Computed values

With DFT (r2SCAN), we obtain for a Ga atom (bonded to 4 O at 1.81 to 1.90 Å) in amorphous InGaZnO$_4$ cooled from the melt at 3 K/ps (undefected host, quenched structure no. 4) (remark: such values missed their lab check; a learned potential made the glass; the sign means little, as η is near 1) a ⁷¹Ga quadrupole coupling C_Q (eQV_zz/h) of -25.0 MHz and an electric field gradient asymmetry parameter of 0.96.
Calculations on one Bi atom on free-standing graphene with a hexavacancy (one ring removed) (TS for passing through the sheet) with r2SCAN+rVV10 (remark: the top is a crossing of two electronic states) yield a distance from the sheet's mid-plane of 0.11 Å, a Q$_B$(Bi) of 0.84 e, a m$_{Hirshfeld}$(Bi) of 0.83 Bohr magnetons, a total spin magnetic moment of 3 Bohr magnetons, a nearest-neighbor Bi–C distance of 2.25 Å and a deformation energy of the sheet of 0.17 eV.
With RPBE//rev-vdW-DF2, we obtain for AlClI_ads → AlI_ads + Cl_ads on aluminum-terminated Al$_3$Ti(110) (remark: this method puts whole depositions too far uphill) a ΔE of reaction with adsorbates at infinite separation of 0.29 eV.
Calculations on the reaction N-H* + Hf(NEtMe)4 → N-Hf(NEtMe)3* + HNEtMe (Hf(NEtMe)4 = tetrakis(ethylmethylamido)hafnium) at a full inhibitor layer of acetic acid (bound by AcOH + NH2* → C2H3O2* + NH3; 4.3 per nm²) on a-Si$_3$N$_4$ with 4.3 NH$_2$/nm² and 4.3 NH/nm² (1.16 nm² supercell, gas pressure 10 Pa) with transition-state theory on r2SCAN+rVV10 (remark: not checked against measurements; crowded by its periodic images; its edge-sharing tetrahedra may be unusually reactive; one patch of a glass that a learned potential made; the slab has a lower form; with estimated vibrations) yield an Arrhenius activation energy referenced to the adsorbed state at 250 °C of 1.93 eV, a log10 of the forward prefactor in s⁻¹ at 250 °C, with the adsorbed state as the initial state of 9.9 and a log10(k/s⁻¹) from the adsorbed state at 250 °C of -8.8.
Calculations on interstitial Li in monoclinic HfO2 in P21/c (charge 0, spin 1/2, about C1 symmetry, nucleus: Hf with 7 O at 2.07 to 2.25 Å, 3.22 Å from the atom with the most spin) with DD-PBE0 on HSE06 geometries (remark: this charge is never the stable one) yield a N↑ − N↓ in the atom's Voronoi cell of 0.155 electrons.
Calculations on the reaction Ru(C2H5)Cp(CO)2* + H* → RuCp(CO)2* + C2H6* on Ru(10-15) with RPBE//rev-vdW-DF2 (remark: a much lower path may exist) yield an activation energy E$_a$ (reference: reactants adsorbed separately) of 1.09 eV.
Calculations on gaseous Si(NMe2)4 (name: tetrakis(dimethylamino)silane) with B2GP-PLYP-D3(BJ)//ωB97X-D3(BJ) (remark: not checked against measurements) yield an ionisation energy (vertical) of 7.41 eV and an IE_ad of 7.11 eV.
Calculations on the unimolecular decomposition Co(PF$_3$)$_3$⁻ → PF$_3$ + Co(PF$_3$)$_2$⁻ in vacuum with ωB97M-V//ωB97X-D3(BJ) (remark: not checked against measurements; the double hybrid and the other functionals disagree; a ground state's spin is unsure; spin-contaminated) yield a dissociation energy D_0 of 2.50 eV.
With r2SCAN+rVV10, we obtain for the reaction Zr* + F* + Hhfac(g) → Zr(hfac)* + HF(g) at a top Zr atom (originally bonded to already come out onto the surface, 6.4 Å from its site, and has 6 F) on fluorine-terminated m-ZrO$_2$(-111) with a F surface density of 18.0 nm⁻² (rebuilt surface, 1.33 nm² simulation cell) (remark: not checked against measurements; the surface has many rebuilt forms, and lower ones may exist; the surface is metastable, as it has a lower form) a ΔE of ligand uptake of -0.58 eV.
Calculations on an O atom (neighbours Zn at 1.92 Å (which has 4 O), Zn at 1.99 Å (4 O), Zn at 2.13 Å (5 O), In at 2.18 Å (6 O)) in amorphous In-Ga-Zn oxide (In:Ga:Zn = 5:1:6) (defect-free, quenched sample 2, 1 eV broadening, energy scale calibrated to ZnO's measured peak) with r2SCAN with a full core hole (remark: such values missed their lab check; a learned potential made the glass) yield an oxygen K-edge XAS onset (0.25 Mb cross-section threshold) of 531.82 eV, an absorption-weighted mean photon energy ⟨E⟩ at the O K edge from 528 to 548 eV of 538.58 eV, a 1st peak energy in O K-XANES (of 3 peaks) of 534.0 eV, a hν at the 2nd of 3 O K-edge absorption maxima of 537.4 eV and a position of the 3rd of 3 oxygen K-edge X-ray absorption peaks of 540.3 eV.
With harmonic transition-state theory on r2SCAN+rVV10//rev-vdW-DF2, we obtain for bond scission in CCC* to give C2* and C* on the RhSi(011) slab terminated by Si atoms (structure type MnP, bulk cell with b < a < c) (remark: the same calculation in rev-vdW-DF2 missed its lab check on barriers) a log10 k$_f$(200 °C) in s⁻¹ of -11.8, a log10 k$_f$(300 °C) in s⁻¹ of -7.5, a log10 k$_f$(400 °C) in s⁻¹ of -4.4 and a base-10 logarithm of the per-site reverse rate constant in s⁻¹ at 300 °C and unit coverages of -1.3.
With transition-state theory on optB88-vdW//r2SCAN+rVV10, we obtain for bis(tert-butylimido)bis(dimethylamido)molybdenum adsorbed on a full inhibitor layer of butylphosphonic acid (bound by BuPO3H2 + OH* → PC4H10O3* + H2O; 3.4 per nm²) on amorphous SiO$_2$ surface bearing 4.1 OH groups per nm² (surface cell area 1.45 nm²) (remark: not checked against measurements; one patch of a glass that a learned potential made; the slab has a lower form; with estimated vibrations) an Arrhenius activation energy E$_a$,des for desorption of the intact molecule, T = 250 °C of 1.24 eV, a 150 °C rate constant for desorption as the intact molecule, as log10(k/s⁻¹) of 4.9, a 250 °C rate constant for desorption as the intact molecule, as log10(k/s⁻¹) of 7.7 and a 350 °C rate constant for desorption as the intact molecule, as log10(k/s⁻¹) of 9.6.